C14H12O5 (P-1) | r²SCAN+rVV10 | second-order elastic constant C44: 12.0 GPa | second-order elastic constant C55: 6.3 GPa | second-order elastic constant C66: 13.1 GPa | second-order elastic constant C14: -3.5 GPa | second-order elastic constant C15: -0.5 GPa | second-order elastic constant C16: 3.8 GPa